Calculated properties

Compound & Symmetry & Method & Result \\
\hline
LaSb2 & Cmce & r2SCAN+rVV10 & reflectance (450 nm) 42 %; reflectance (550 nm) 39 %; reflectance (633 nm) 44 %; reflectance (650 nm) 46 % \\
Sc5Au2 & Ibam & r²SCAN & electrons per atom (filled shells, Sc 3d) 1.9; band centre from the Fermi level (filled shells, Sc 3d) -1.52 eV; electrons per atom (filled shells, Au 5d) 9.5; band centre from the Fermi level (filled shells, Au 5d) -5.38 eV \\
CaMgSn5 & Cmmm, no. 65 & r²SCAN & mean Bader basin volume (Ca) 15.0 Å³; mean Bader basin volume (Mg) 8.8 Å³; mean Bader basin volume (Sn) 34.2 Å³ \\
B2 ZrRu & Pm-3m & r²SCAN & interband ε2 (0.5 eV) 23; interband ε2 (0.75 eV) 40; interband ε2 (1 eV) 27; interband ε2 (1.25 eV) 25; interband ε2 (1.5 eV) 25; interband ε2 (2 eV) 22 \\
In2GaSe4 & I-42m & r2SCAN+rVV10 & reflectance (450 nm) 24 %; reflectance (550 nm) 21 %; reflectance (633 nm) 18 %; reflectance (650 nm) 16 % \\
Bi4Cu4S9 & Pnma & HSE & computed least direct gap 1.55 eV; computed band gap with spin-orbit coupling 0.98 eV; computed least direct gap with spin-orbit coupling 0.98 eV \\
Ag7ZnAl4 & C2/m, no. 12 & r²SCAN & computed band gap 0.0 eV \\
Sr3Ga4O9 & P-1 & r²SCAN & electrons per atom (filled shells, Ga 4s) 0.5; band centre from the valence band top (filled shells, Ga 4s) -4.99 eV; electrons per atom (filled shells, Ga 4p) 0.8; band centre from the valence band top (filled shells, Ga 4p) -2.80 eV; electrons per atom (filled shells, O 2p) 5.1; band centre from the valence band top (filled shells, O 2p) -1.59 eV \\
BaGa2GeSe6 & C2/c & r2SCAN+rVV10 & electron effective mass 0.84 electron masses \\
Sr2HgF8 & Immm, no. 71 & r²SCAN & volume 13 Å³ per atom \\
C10H2Ag4O8 & P21/c, no. 14 & r2SCAN+rVV10 & electron density of states mass 7.1 m_e; effective density of conduction states at 300 K 4.7e+20 per cm³; distance to the next conduction band 0.00 eV; hole mass 2.4 m_e; hole density of states mass 2.6 m_e; effective density of valence states at 300 K 1.1e+20 per cm³ \\
MgHf2ZrIr4 & R-3m & r²SCAN & absorption of a small sphere in water (400 to 700 nm) 14 μm²/μm³; absorption of a small sphere in water (700 to 1350 nm) 7.3 μm²/μm³ \\